We ran HSE06 on r2SCAN geometries on an O atom (bonded to 2 In and 1 Ga; 2.55 Å from the defect) at interstitial H (charge -1; as a hydroxyl; nearest metals In at 2.6 Å, Ga at 2.8 Å, Ga at 2.8 Å, In at 2.9 Å and Ga at 3.0 Å) in amorphous In-Ga oxide (In:Ga = 3:1) (remark: such values missed their lab check; a learned potential made the glass; it may ionize in a larger cell; metals trap two of the electrons, and in HSE06 such forms are almost never as stable as charge +1) and found that its quadrupole coupling C_Q of ¹⁷O is -1.44 MHz.
When substitutional W at a lattice site 4.0 Å below the stepped Mo(321) surface is calculated with rev-vdW-DF2 (remark: this method missed its lab check on pure metals), the substitution energy (W taken from solid W, Mo returned to solid Mo) is 0.01 eV.
When the dissociative (e,2e) reaction of gas-phase HfHCl2 leading to neutral HfHCl and the Cl⁺ ion is calculated with B2GP-PLYP-D3(BJ)//ωB97X-D3(BJ) (remark: not checked against measurements), the thermochemical threshold energy at 0 K is 18.33 eV.
We ran scalar-relativistic r2SCAN on the krypton–palladium neutral-atom pair in isolation (lowest electronic state identified) and found that its highest occupied orbital energy (1.3 Å apart) is -6.27 eV, its highest occupied orbital energy (1.4 Å apart) is -6.11 eV, its highest occupied orbital energy (1.5 Å apart) is -5.99 eV, its highest occupied orbital energy (1.6 Å apart) is -5.88 eV, its highest occupied orbital energy (1.8 Å apart) is -5.43 eV and its highest occupied orbital energy (2 Å apart) is -4.92 eV.